Computed values

Hf2AgCu(110) in P4mm, tetragonal, 9.4 Å thick
functional: DFT-HSE06
work function φ: 4.3 eV

Ba2LaRuO6 in R-3, rhombohedral, selenium dopant on an oxygen site, on 1 of 18 sublattice sites
functional: DFT-HSE06
remark: not the ground state
length of lattice vector c: 15.03 angstrom
average distance from the dopant atom to the nearest neighboring atom: 2.472 angstrom
relative change in mean atomic volume: 5.696 %